compound; system; functional; remark; C_Q(¹⁷O) [MHz]
non-crystalline InGaZnO₄ formed by cooling at 270 kelvin per picosecond; "O atom (bonded to 2 In, 1 Ga and 1 Zn; to 1 In, 1 Ga and 1 Zn without the defect; 2.97 Å from the defect) at interstitial H (charge -1; as a hydroxyl; nearest metals Ga at 2.4 Å, In at 2.5 Å, Zn at 2.6 Å, In at 2.7 Å and Zn at 2.7 Å)"; LAK on r2SCAN geometries; "such values missed their lab check; a learned potential made the glass; it may ionize in a larger cell; metals trap two of the electrons, and in HSE06 such forms are almost never as stable as charge +1; includes a lasting rearrangement of the glass; the sign means little, as η is near 1"; -4.08